First-principles data

According to PET-OMat-S (machine-learned potential), IrCo4Pt (P-3m1) has a lowest optical phonon at the zone centre (negative if imaginary) of 50.19 cm⁻¹. At the GGA-PBEsol level, Rh substituting for Si in Si2CN4 (Aea2) (25% Rh) shows a computed widest gap near the Fermi level of 2.304 eV and a computed gap between filled and empty levels of 0.000 eV. At the HSE level, the (100) facet of Sc2Ga3AlN6 (C2/m) (9.1 Å film) shows a surface energy of 2.21 J/m². At the GGA-PBEsol level, Mg3Hf2TiN6 (C2/m) shows a computed band gap of 0.71 eV. At the HSEsol level, the (111) surface of Cs2CeI6 (Fm-3m) (20.3 Å film) shows an ionization potential of 6.37 eV. At the HSE12s level, the (100) facet of LaPt3Sb (I4mm) (12.5 Å film) shows a computed band gap of 0.00 eV. At the HSE level, bromine substituting for sulfur (site 7 of 8) in ordered Mg0.25Zn0.75S (P3m1) (1 in 24) (remark: doubtful) shows a net spin moment of the cell of 0.500 μB and a largest spin moment on one atom of 0.010 μB. At the r²SCAN level, Ni substituting for Ta (site 1 of 2) in 4Hb-TaS2 (P63/mmc) (8.33% Ni) shows a density of states within about 0.4 eV of the Fermi level of 0.375 states/eV per atom, a spin polarisation near the Fermi level of -10.08 % and a largest spin moment on one atom of 1.264 μB. According to HSEsol, WMoS3Te (Pm) has a computed widest gap near the Fermi level of 1.039 eV and a computed gap between filled and empty levels of 1.039 eV. According to GGA-PBEsol, the (10-10) facet of YRhIn (P-62m) (6.4 Å film) has a surface energy of 1.43 J/m². According to r²SCAN, the (100) facet of Hf5CN4 (C2/m) (9.2 Å film) has a mean distance to the nearest neighbour of 2.155 Å, a distance between the film's outermost nuclei of 8.019 Å and a shortest distance between two atoms of 2.026 Å. According to BEEF-vdW, the (100) facet of Ir3Zn7 (C2/m) (20.0 Å film) has a computed band gap of 0.00 eV. According to HSE, the (11-20) facet of YScAsTe (R3m) (6.0 Å film) has a density of states within about 0.2 eV of the Fermi level of 0.468 states/eV per atom. At the r²SCAN level, rhombohedral SmOF (remark: doubtful: the cells may be in different spin or electronic states, so their differences needn't come from the stated change) shows a density of states within about 0.2 eV of the Fermi level of 1.496 states/eV per atom. According to r²SCAN, oxygen substituting for nitrogen in MgCoNi2N (P2/m) (1 in 6) has a lattice constant a of 3.726 Å, a lattice constant b of 3.824 Å, a lattice constant c of 3.824 Å, a mean distance from the doped site to its 6 nearest neighbours of 1.934 Å and a change in volume per atom of 0.655 %. At the GAM level, the (001) facet of Ca4IrZn (C2/c) (5.5 Å film) shows a work function of 2.61 eV. According to OFR2, ScCoGe (P-62m) (remark: doubtful: it includes the strain energy of another functional's geometry) has an energy of formation of -0.69 eV per atom. According to PET-OMat-S (machine-learned potential), ruthenium substituting for iron (site 3 of 3) in MnFe3B4 (Pmm2) (1 in 12) has a substitution energy of 0.71 eV. According to optB88-vdW, Na substituting for Zr (site 1 of 3) in HfZr3Sn2N2 (P3m1) (1 in 12) (remark: doubtful: it includes the strain energy of another functional's geometry) has a substitution energy of 1.51 eV. At the r²SCAN level, Nb2IrAl3 (P63/mmc) shows a density of 8.234 g/cm³, a mean distance to the nearest neighbour of 2.612 Å, a lattice constant a of 5.175 Å, a lattice constant c of 7.981 Å and a mean distance from Nb to its 16 nearest neighbours of 3.011 Å. According to GGA-PBEsol, CdPb5S6 (C2/m) has a transverse speed of sound in a polycrystal of 1.939 km/s and an elastic Debye temperature of 221.3 K. According to r²SCAN+SOC, a neutral C vacancy in Sc3CAs (Cmcm) (30-atom cell) has a density of states within about 0.4 eV of the Fermi level of 0.704 states/eV per atom. According to HSE, silver substituting for nickel in Ni2B (I4/mcm) (1 in 16) has a density of states within about 0.4 eV of the Fermi level of 0.362 states/eV per atom. According to r²SCAN, the (100) surface of CuZrP2 (P4/nmm) (3.6 Å film) (remark: doubtful) has a density of states within about 0.2 eV of the Fermi level of 0.497 states/eV per atom. According to MS1, Rh substituting for Mo in 3R-MoS2 (R3m) (1 in 16) has a net spin moment of the cell of 3 μB and a largest spin moment on one atom of 0.559 μB. At the mBEEF level, Y3Cu (P4/mmm) shows a density of states within about 0.4 eV of the Fermi level of 1.257 states/eV per atom. At the r²SCAN level, the (010) facet of La3Bi2Te (Immm) (9.8 Å film) shows a surface energy of 0.50 J/m². At the r²SCAN+D3(BJ) level, a sheet of ScOCl (Pmmn) (1 layer) shows an electron affinity of 3.87 eV. At the r²SCAN+SOC level, a neutral palladium vacancy (site 5 of 5) in ZrPd14Bi (P4/mmm) (32-atom cell, from the pure elements) (remark: doubtful: it includes the strain energy of another functional's geometry) shows a defect formation energy of 1.25 eV. According to GGA-PBEsol, the (11-20) facet of Ti4SnC2Se (P-6m2) (4.8 Å film) has a work function of 3.80 eV. According to optB86b-vdW, the (110) surface of Rh8Cu (I4/mmm) (11.3 Å film) has a work function of 5.33 eV. According to GGA-PBEsol, a neutral sulfur-on-phosphorus antisite in Y3PS2 (P-3m1) (24-atom cell, from the pure elements) has a defect formation energy of -0.83 eV.